transition-state theory with Eckart tunneling on PW6B95-D3(BJ)//ωB97X-D3(BJ) run on gas-phase oxidative addition Ir(EtCp)(CO) + NH3 → IrH(EtCp)(NH2)(CO) (remark: the same calculation in ωB97M-V missed its lab check on rates; needs a change of spin, so may be far slower; overstated, as the saddle lies below the reactants; may be far slower at low pressure; strong spin-orbit coupling is left out) finished: log10 of the rate constant in cm³ molecule⁻¹ s⁻¹ (100 °C, singlet path, high-pressure limit) = -9.7, log10 of the rate constant in cm³ molecule⁻¹ s⁻¹ (200 °C, singlet path, high-pressure limit) = -10.6, log10 of the rate constant in cm³ molecule⁻¹ s⁻¹ (300 °C, singlet path, high-pressure limit) = -11.2, log10 of the rate constant in cm³ molecule⁻¹ s⁻¹ (400 °C, singlet path, high-pressure limit) = -11.5
harmonic transition-state theory on r2SCAN+rVV10//rev-vdW-DF2 run on the reaction chd* → cyclo[CH2CHCHCHCHCH]* + H* on Mo(110) precovered with 3.6 PF3 per nm², 1.12 nm² cell, chd: 1,3-cyclohexadiene (remark: the same calculation in rev-vdW-DF2 missed its lab check on clean surfaces' barriers; may be too fast, as any rise to the separated fragments isn't counted) finished: log10 of the forward rate constant in s⁻¹ (200 °C) = 12.7, log10 of the forward rate constant in s⁻¹ (300 °C) = 12.9, log10 of the forward rate constant in s⁻¹ (400 °C) = 13.0
PBEsol ΔSCF on r2SCAN geometries run on MgO (Fm-3m), Ga on Mg's site next to N on O's site, charge 0, atom: Mg with 1 N at 2.09 Å and 5 O at 2.10 to 2.14 Å, 2.1 Å from the defect (remark: such values missed their lab check, which had only other elements; the frozen core may make Mg's shifts 10 to 20% too large) finished: core-level Mg 2p binding-energy shift (relative to the perfect crystal) = -0.41 eV
r2SCAN with a full core hole run on Ga2O3 with an amorphous structure, O atom (neighbours Ga at 1.82 Å (which has 5 O), Ga at 1.90 Å (5 O), Ga at 1.95 Å (5 O)), quenched, defect-free, sample ID 3, 1 eV broadening applied, energy calibrant: measured ZnO peak (remark: not checked against measurements; a learned potential made the glass) finished: peak cross-section of the O K-edge absorption (1st of 3 peaks) = 0.99 Mb, peak cross-section of the O K-edge absorption (2nd of 3 peaks) = 0.86 Mb, peak cross-section of the O K-edge absorption (3rd of 3 peaks) = 0.53 Mb
r2SCAN run on O vacancy near the interface of orthorhombic HfO2(100) on amorphous SiO2, 0.7 Å on the HfO2 (orthorhombic) side of interface 1, site bonded to 2 hafnium atoms (remark: one site in one model; a lower state of another sort isn't counted; the same calculation in HSE06 missed its lab check) finished: effective correlation energy U (charge +1) = 0.55 eV
r2SCAN run on C (Fd-3m), interstitial C next to interstitial C, charge 0, C1 symmetry, atom: the defect's C with the shorter distance to its nearest C, with 3 C as neighbours (remark: the defect has a further local mode, which wasn't calculated) finished: on-site force constant (stiffest axis, with all other atoms held) = 109.8 eV/Å², on-site force constant (middle axis, with all other atoms held) = 94.4 eV/Å², on-site force constant (softest axis, with all other atoms held) = 22.2 eV/Å²
r2SCAN run on zinc-blende CdTe (F-43m), In on Cd's site next to interstitial H, charge 0, atom: Te with 1 In at 2.83 Å and 3 Cd at 2.86 to 2.87 Å, 2.8 Å from the defect finished: Bader charge of Te (ground state) = -0.60 e, change in the Bader charge of Te (from the perfect crystal) = 0.00 e
r2SCAN+rVV10 run on Ge(100)-(2×1):H,OH with one of each on every dimer and all OH along the same edge of the row, surface O atom (bonded to H and Ge, and to Al of the adsorbate; level with the adsorbate-free surface's top heavy atom) beside the adsorbed product of the step O-H* + AlCl3 → O-AlCl2* + HCl, θ = 0.78 nm⁻² (remark: the product may have lower forms) finished: bond length O-H = 0.97 Å, bond length O-Ge = 1.92 Å, bond length O-Al (to the adsorbate) = 1.87 Å
HSE06 on r2SCAN geometries run on InAlP2:Si (P-4m2, [Si] = 6.8×10²⁰ cm⁻³, 6.25% of Al sites), ordered alloy, neutral dopants in a periodic supercell, undoped r2SCAN lattice parameters, without SOC (remark: this method missed its lab check; the sampled k-points may miss some valleys) finished: Fermi level above the valence band edge = 2.483 eV, optical effective mass of the electrons = 0.454 m_e, unscreened plasma energy = 1.44 eV
r2SCAN run on cubic niobium nitride (NbN) (Fm-3m, No. 225), uniaxial strain ε_zz, z ⊥ (111), ε_xx = ε_yy = ε_xy = 0 (remark: in r2SCAN the structure is unstable, or nearly so, even before it's strained) finished: volume change (at 18% tensile strain) = 18.0 %, volume change (at 21% tensile strain) = 21.0 %, volume change (at 24% tensile strain) = 24.0 %, volume change (at 27% tensile strain) = 27.0 %, volume change (at 30% tensile strain) = 30.0 %, volume change (at 33% tensile strain) = 33.0 %
HSE06 ΔSCF on r2SCAN+rVV10 geometries run on silanol-terminated SiO2 (α-cristobalite, (101) face) with 4.9 single ≡Si–OH sites per nm², Zr atom (in C9H24N3O3Zr; bonded to 3 N, and to 2 O of the surface) of the adsorbed product of the step O-Zr(NEtMe)3* + O3 → O-Zr(NEtMe)2(NMeCHMe-OOOH)* (earlier: Zr(NEtMe)4 binds at O-H and loses NEtMe as HNEtMe), θ = 0.61 nm⁻² (remark: not checked against measurements; the product may have lower forms; less sure for a transition metal in a compound) finished: core-level Zr 3d5/2 binding-energy shift (relative to Zr bonded to 4 N in gaseous Zr(NEtMe)4) = 0.86 eV
r2SCAN on HSE06 geometries run on bixbyite In2O3 (Ia-3), Ga on In's site next to interstitial O, charge +1, spin 1/2, on the In site with 6 O at a mean 2.19 Å, about C1 symmetry, nucleus: Ga with 6 O at 1.90 to 2.21 Å, part of the defect, 2.01 Å from the atom with the most spin finished: quadrupole coupling eQVzz/h of ⁶⁹Ga = 24.8 MHz, net spin on the atom (in its Voronoi cell) = -0.006 electrons
rev-vdW-DF2 run on splitting of surface-bound HCOOH into surface-bound CHOH and one O adatom on Ru(10-15) with C6H5C2H5 preadsorbed at an areal density of 1.8 nm⁻², 1.69 nm² cell, PhEt: ethylbenzene (remark: not checked against measurements; an adsorbed state may be short-lived) finished: reaction energy (each species adsorbed separately) = -0.72 eV
RPBE//rev-vdW-DF2 run on atomic O adsorbed on Si-terminated tetragonal WSi2(112) precovered with 12.1 O per nm², 1.24 nm² cell (remark: the same calculation in rev-vdW-DF2 missed its lab check on clean surfaces; the surface itself rearranges; the layer rearranges into a higher form than its reference, and a lower one may exist; may include a further rebuilding of the surface) finished: formation energy (against H2O(g) and H2(g)) = -0.59 eV, change in adsorption energy from the clean surface (positive if weaker) = -0.04 eV
LAK with a full core hole on r2SCAN geometries run on a-In-Zn-O (cation ratio In:Zn = 2:1), O atom (neighbours In at 2.05 Å (which has 5 O), In at 2.13 Å (4 O), In at 2.19 Å (5 O); 3.24 Å from the defect) at an O vacancy (charge 0; the missing O was bonded to 3 In and 1 Zn; nearest metals In at 2.0 Å, In at 2.1 Å, In at 2.5 Å, Zn at 2.8 Å and In at 3.0 Å) (remark: such values missed their lab check; a learned potential made the glass; it may ionize in a larger cell) finished: shift of the onset of the O K-edge absorption (relative to the same atom without the defect) = -0.94 eV, shift of the centroid of the O K-edge absorption (relative to the same atom without the defect) = 0.11 eV
r2SCAN-D4/SMD//B3LYP-D4 run on H3PO4-induced Hf–N bond rupture in the oxidized hafnium nitride surface model HfF3-NH2 under aqueous conditions, 3 additional explicit waters, etchant concentration 1 mol/L, via initial coordination of the entering group to the metal (remark: this method missed its lab check; the metal has fewer neighbors than in many solids, so may react far more easily than its film; the metal may hold too few waters; ωB97M-V's barriers on metals are below measured ones) finished: Gibbs energy barrier at 25 °C (largest rise from the reactants or any minimum reached first) = 49.5 kJ/mol, log10 of the Eyring rate per bond in s⁻¹ (25 °C, 1 mol/L of etchant) = 4.1
TASK run on Ga substituting for Hf near the a-HfO2/a-InGaZn4O7 interface, interface 2, depth 2.1 Å into a-HfO2, 8 oxygen neighbors (remark: one site in one model; the glass itself may hold the carrier; involves a charge at which the stack's own anions bond to each other; the same calculation in HSE06 missed its lab check) finished: transition level above valence band of amorphous InGaZn4O7 (+2/+1) = 0.20 eV, transition level above valence band of amorphous InGaZn4O7 (+1/-1) = 0.96 eV
harmonic transition-state theory on rev-vdW-DF2 run on elementary step C2H5* → CH3* + CH2* over Mo/Si-terminated MoSi2(110) (tetragonal phase) (remark: this method missed its lab check on barriers) finished: log10 of the forward rate constant in s⁻¹ (200 °C) = -1.6, log10 of the forward rate constant in s⁻¹ (300 °C) = 1.0, log10 of the forward rate constant in s⁻¹ (400 °C) = 2.8, log10 of the backward rate constant in s⁻¹ (300 °C, per site at unit coverages) = -0.1
r2SCAN run on ZrC (Fm-3m), in tension along [100], other stresses relaxed (remark: not checked against measurements; approximate; only a few wavevectors were tested) finished: true stress at the first instability (by a soft phonon) = 23.3 GPa, engineering tensile strain at the first instability = 8.6 %
PBEsol on HSE06 geometries run on wurtzite zinc oxide, (V_{Zn}–Ag_{Zn}) defect complex, charge 0, spin 1/2, about Cs symmetry, nucleus: Zn with 4 O at 1.94 to 2.01 Å, 2.01 Å from the atom with the most spin, mean of 2 alike (remark: not a gapped ground state in this method) finished: quadrupole coupling eQVzz/h of ⁶⁷Zn = 13.9 MHz, net spin on the atom (in its Voronoi cell) = 0.010 electrons
LAK ΔSCF on r2SCAN geometries run on amorphous In-Ga-Zn oxide (In:Ga:Zn = 3:1:1), In atom (neighbours O at 2.10, 2.11, 2.12, 2.17 and 2.27 Å; nearest metal Ga at 2.85 Å; 2.8 Å from the defect) at interstitial H (charge +1; as a hydroxyl; nearest metals Zn at 2.4 Å, In at 2.6 Å, In at 2.7 Å, In at 2.8 Å and In at 3.4 Å) (remark: not checked against measurements; a learned potential made the glass; without the cell's charged background, about 0.2 eV higher per unit of positive charge) finished: core-level In 3d binding-energy shift (relative to its element's mean in the defect-free film) = 0.27 eV
rev-vdW-DF2 run on clean Rh(111), ordered monolayer of the thiol C11H24S (R-SH → RS* + ½ H2, R = undecyl), 4.02 × 10¹⁴ molecules/cm², 1 per cell (remark: this kind of calculation missed its lab check; such changes were mostly too negative) finished: change in work function on coating = -1.60 eV
transition-state theory on rev-vdW-DF2//r2SCAN+rVV10 run on clean (110)-oriented InSb surface, reaction GaCl3(g) → GaCl2* + Cl* (dissociative adsorption; GaCl2 goes to the Sb atom and Cl to the In atom) at two bonded surface atoms (bare In and bare Sb), lateral cell area of 1.80 nm² (remark: r2SCAN+rVV10 missed its lab check on barriers) finished: log10 of the rate constant of crossing the barrier in s⁻¹ (from the adsorbed state, 300 °C) = 5.9, log10 of the rate constant of crossing the barrier in s⁻¹ (from the adsorbed state, 400 °C) = 6.9, log10 of the rate constant of crossing the barrier in s⁻¹ (from the adsorbed state, 500 °C) = 7.7
r2SCAN run on rhombohedral LaAlO3 (R-3c), Hf on Al's site next to interstitial H, charge +1, C1 symmetry, local vibrational mode: the highest of 4, an asymmetric La-H-La stretch (remark: may depend on the cell's size and k-points) finished: harmonic wavenumber = 1124 cm-1, harmonic wavenumber (D in place of the defect's H) = 815 cm-1
HSE06 run on vacancy on the Ga site near the interface of SiO2 on both polar surfaces of Al0.25Ga0.75N, interface 2: N-polar Al0.25Ga0.75N(000-1) against SiO2, site 3.9 Å into Al0.25Ga0.75N with 4 N neighbours (remark: one site in one model; a metastable level; a broken-symmetry spin state; this method missed its lab check) finished: vertical level above valence band of Al0.25Ga0.75N (charge +1 to 0) = 1.36 eV, relaxation energy after the vertical transition (charge +1 to 0) = 0.45 eV, vertical level above valence band of Al0.25Ga0.75N (charge 0 to +1) = 0.33 eV, relaxation energy after the vertical transition (charge 0 to +1) = 0.59 eV, mass-weighted displacement ΔQ between the charge states (+1/0) = 2.1 amu^½ Å
r2SCAN run on InGaZnO4 with an amorphous structure, O atom (bonded to 3 In; 3.06 Å from the defect) at interstitial H (charge -1; as H on metal; nearest metals In at 1.8 Å, In at 2.2 Å, Zn at 2.4 Å, Ga at 3.1 Å and Ga at 3.3 Å) (remark: not checked against measurements; a learned potential made the glass; usually not the lowest form at this charge; includes a lasting rearrangement of the glass; without the cell's charged background, about 0.2 eV higher per unit of positive charge; with the core hole its sign may differ) finished: initial-state O 1s binding-energy shift (relative to its element's mean in the defect-free film) = -0.89 eV, initial-state O 1s binding-energy shift (relative to the same atom without the defect) = -0.01 eV
r2SCAN+rVV10//rev-vdW-DF2 run on surface step AlH(CH3)2I* → AlH(CH3)I* + CH3* on aluminum/copper-terminated θ-CuAl2(101) (remark: the same calculation in rev-vdW-DF2 missed its lab check; a bond is so stretched that an adsorbate may be little more than its pieces; the surface itself rearranges; the barrier may be far too high, as the path may not begin at the reactant's lowest pose) finished: activation barrier from the adsorbed reactant = 1.00 eV
r2SCAN run on an O vacancy with added 2 F near the interface of HfO2/SiO2 on Si(001), 0.1 Å into the amorphous SiO2 from interface 1, the upper (001) face of Si against SiO2 (remark: one site in one model; not checked against measurements) finished: binding energy (positive if bound) relative to 2 separate atoms of interstitial F 6.5 Å into the Si (Fermi level at the VBM of Si) = 3.29 eV, binding energy (positive if bound) relative to 2 separate atoms of interstitial F 6.5 Å into the Si (Fermi level at mid-gap of Si) = 4.05 eV, binding energy (positive if bound) relative to 2 separate atoms of interstitial F 6.5 Å into the Si (Fermi level at the CBM of Si) = 4.24 eV
RPBE on r2SCAN geometries run on W (Pm-3n), interstitial Cr (remark: not checked against measurements) finished: solution energy (against bulk Cr) = 5.51 eV
r2SCAN run on tetragonal tantalum trialuminide (TaAl3) (I4/mmm, No. 139), D0₂₂, [101] uniaxial-stress tension (transverse and shear stresses zero) finished: transverse strain (perpendicular to the load and to [010], at 15% tensile strain) = -0.7 %, transverse strain (perpendicular to the load and to [010], at 17.5% tensile strain) = -0.3 %, transverse strain (perpendicular to the load and to [010], at 20% tensile strain) = 0.5 %
rev-vdW-DF2//r2SCAN+rVV10 run on HfF4(-111) slab, reaction Hf* + 4 F* + Ga(NMe2)3(g) → Hf vacancy + HfF3(NMe2)(g) + GaF(NMe2)2(g) at a top Hf atom (originally bonded to 6 F), A = 1.78 nm² per surface cell (remark: r2SCAN+rVV10 missed its lab check on which materials etch) finished: overall reaction energy per atom removed = 2.71 eV
RPBE//rev-vdW-DF2 run on reaction AlH2(dmap)* → AlH(dmap)* + H* on Al-terminated NiAl(100), dmap: 1-dimethylamino-2-propoxide finished: activation barrier from the adsorbed reactant = 0.53 eV, energy of the transition state relative to the gas-phase reactant = -1.49 eV